Computed values

Task: estimate the r²SCAN result for dolomite-type BaSnB2O6.
Answer: cell volume per atom 12.9 Å^3/atom